Simulation summary

r²SCAN predicts that rhombohedral Ir3Te8 has an elastic shear modulus of 55 GPa and an E-modulus of 133 GPa. r2SCAN+rVV10 gives trigonal ZrSeS in P3m1 an elastic shear modulus of 24 GPa and an E-modulus of 60 GPa. r2SCAN+rVV10 gives scheelite-type CaSeO4 an elastic shear modulus of 47 GPa and an E-modulus of 120 GPa. r²SCAN predicts that orthorhombic Cu3PtLa2 in Imm2 has an elastic shear modulus of 15 GPa and an E-modulus of 43 GPa. r²SCAN gives CrTiN2 in R-3m an elastic shear modulus of 193 GPa and an E-modulus of 472 GPa. r²SCAN predicts that monoclinic Cu4Ba3As4 in C2/m has an elastic shear modulus of 29 GPa and an E-modulus of 72 GPa. r²SCAN predicts that orthorhombic Cu8SiS6 has an elastic shear modulus of 29 GPa and an E-modulus of 77 GPa. r²SCAN predicts that cubic PdMn5S8 in F-43m has an elastic shear modulus of 21 GPa and an E-modulus of 58 GPa. r²SCAN predicts that orthorhombic NiCu2O3 in Pmmn has an elastic shear modulus of 60 GPa and an E-modulus of 155 GPa. r²SCAN predicts that orthorhombic CoCrSi in Pnma has an elastic shear modulus of 125 GPa and an E-modulus of 301 GPa. r²SCAN gives tetragonal PtSe in P42/mmc an elastic shear modulus of 25 GPa and an E-modulus of 71 GPa. r²SCAN gives monoclinic ZrHf3N in C2/m an elastic shear modulus of 79 GPa and an E-modulus of 198 GPa. r2SCAN+rVV10 gives monoclinic VCa2N3 in C2/c an elastic shear modulus of 57 GPa and an E-modulus of 145 GPa. r²SCAN gives tetragonal AlNi6W in P4/mmm an elastic shear modulus of 94 GPa and an E-modulus of 248 GPa. r2SCAN+rVV10 predicts that orthorhombic AlGa3Sr3 in Imm2 has an elastic shear modulus of 24 GPa and an E-modulus of 59 GPa. r²SCAN gives monoclinic SnZnCu2TeSe3 in Cm an elastic shear modulus of 26 GPa and an E-modulus of 68 GPa.